DFT-r2SCAN gives the hexagonal Ga2Gd(11-20) surface [P6/mmm] (6.3 Å film) a magnetic moment per atom of 2.53 μ_B/atom. PET-OMat-S (machine-learned potential) gives chalcopyrite AgAlSe2 [I-42d] a formation energy per atom of -0.62 eV atom⁻¹. DFT-PBEsol predicts that a (11-20)-oriented film of titanium monoselenide (about 8 Å thick, with Te for the outermost Se) has a density of states within about 0.2 eV of the Fermi energy of 0.912 states/eV per atom. PET-OMat-S (machine-learned potential) gives tetragonal InZnZr2 [I4/mmm] a minimum optical phonon frequency ω_min at the Γ point (imaginary modes negative) of 125.5 cm⁻¹. DFT-PBEsol gives Pb on the Sn site (Pb(Sn)) in triclinic BiIn3Sn [P-1] (1 in 6) an energy of substitution of 0.02 eV. DFT-PBEsol predicts that Si on the Al site (Si(Al)) in tetragonal Al4BaZn3 [P4/mmm] (1 in 16) has a density of states within about 0.4 eV of the Fermi energy of 0.336 states/eV per atom. DFT-HSE06 predicts that the tetragonal LaPdSb2(100) surface [P4/nmm] (4.5 Å film) (remark: doubtful: it includes the strain energy of another functional's geometry) has a surface energy γ of 0.78 J/m^2. v2-sregTM predicts that beta-arsenic telluride has a calculated width of the largest electronic gap close to E_F of 0.279 eV and a calculated HOMO-LUMO gap of 0.279 eV. Experimentally, As2Te3 (C2/m) has a band gap of 1.0 eV (298 K). DFT-HSE06 predicts that As on the Ge site (As(Ge)) (site 2 of 3) in tetragonal Ca2Ge4Pt3Zr [P-4m2] (12.5% As) has a density of states within about 0.4 eV of the Fermi energy of 0.332 states/eV per atom. DFT-PBEsol gives a neutral vacancy on the Bi sublattice (V(Bi)) in cubic BiPdTi6 [Pm-3] (32-atom cell, from the pure elements) a formation enthalpy of 3.44 eV. r2SCAN+D3(BJ) predicts that a two-dimensional structure of monoclinic BiIn2SbTe6 [Pm] (2 layers) has a cleavage energy of 0.34 J/m^2. DFT-r2SCAN gives Be on the Si site (Be(Si)) (site 1 of 5) in trigonal silicon carbide [P3m1] (20% Be) a calculated width of the largest electronic gap close to E_F of 1.036 eV and a calculated HOMO-LUMO gap of 0.000 eV. As measured, undoped SiC (α, P63mc) has a band gap of 3.02 eV (indirect). PET-MAD-S 1.6 (machine-learned potential) predicts that orthorhombic W2Zr3 [Fmmm] has a cell volume per atom of 19.9 Å³ per atom. DFT-PBEsol predicts that trigonal AgAu2SrZn2 [P-3m1] (remark: doubtful) has a density of states within about 0.4 eV of the Fermi energy of 0.391 states/eV per atom. WC gives the orthorhombic InScZr4(010) surface [Cmmm] (14.1 Å film) (remark: doubtful: it includes the strain energy of another functional's geometry) a surface energy γ of 1.98 J/m^2. DFT (LDA) gives a neutral Cd interstitial in CdHg2SeTe2 [Cm] (36-atom cell) (remark: doubtful) a net spin magnetic moment per cell of 0.000 μB. DFT-r2SCAN predicts that orthorhombic hafnium germanate [P21212] has a calculated E_g (direct) of 3.785 eV. MACE-MPA-0 (machine-learned potential) gives In on the Al site (In(Al)) in tetragonal Ag2AlTe4Zn [I-4] (1 in 4) an energy of substitution of 0.29 eV. r2SCAN+rVV10 predicts that Ge3Sb2Se3Te3 [P1] (remark: doubtful: the average over energy may be far from the value at the Fermi level itself, and can even change the other way) has a density of states within about 0.4 eV of the Fermi energy of 0.211 states/eV per atom. DFT-HSE06 gives S on the N site (S(N)) (next to 6 Mo) in hexagonal Mo3N4Ti [P63/mmc] (1 in 16) (remark: doubtful: it includes the strain energy of another functional's geometry) an energy of substitution of 1.72 eV. TM gives Sn on the Al site (Sn(Al)) in cubic AlCoCuNi [F-43m] (1 in 8) a density of states within about 0.4 eV of the Fermi energy of 0.827 states/eV per atom. DFT-HSE06 gives the orthorhombic TiV3(001) surface [Cmcm] (8.4 Å film) (remark: doubtful: it includes the strain energy of another functional's geometry) a surface energy γ of 2.25 J/m^2. LAK gives a two-dimensional structure of trigonal I2La2Sn [P-3m1] (2 layers) an ionization energy of 4.55 eV. DFT (LDA) predicts that TaS5 [P21/m] (remark: doubtful: it includes the strain energy of another functional's geometry) has a formation energy per atom of -0.64 eV atom⁻¹. r2SCAN+SOC predicts that the tetragonal CuY3(110) surface [P4/mmm] (7.3 Å film) has a density of states within about 0.2 eV of the Fermi energy of 1.633 states/eV per atom. WC gives the monoclinic B3W4(010) surface [C2/m] (7.7 Å film) a workfunction of 4.52 eV. DFT-r2SCAN gives neutral H at an interstitial site (H(i)) in tetragonal CoNi2Pd2 [I4/mmm] (25-atom cell) a max. displacement of host atoms of 0.070 Å. r2SCAN+SOC gives the hexagonal ordered ScTe0.5Se0.5(11-20) surface [P-6m2] (3.9 Å film) a density of states within about 0.2 eV of the Fermi energy of 0.808 states/eV per atom. PET-OMat-S (machine-learned potential) gives Au on the Mo site (Au(Mo)) in cubic IrMo3 [Pm-3n] (1 in 24) an energy of substitution of 1.23 eV. BEEF-vdW gives a neutral Ta-on-Cu antisite in Rb2CuTaS4 [Fddd] (32-atom cell) a calculated width of the largest electronic gap close to E_F of 0.873 eV and a calculated HOMO-LUMO gap of 0.873 eV. SCAN predicts that trigonal ordered Mg0.5Hg0.5Te [P3m1] has a calculated E_g (direct) of 0.271 eV. DFT-PBEsol gives Fe3WB4 [Pc] a cell volume per atom of 8.6 Å³ per atom.